## Mn_Al substitution at the (101)[010] STGB in θ-CuAl2, with 1.08 solute atoms per square nanometre
GGA-PBEsol results
remark: not checked against measurements; a lower structure of the clean boundary exists
energy of segregation from the same kind of site in bulk CuAl2 to the most stable site (negative if bound): -0.06 eV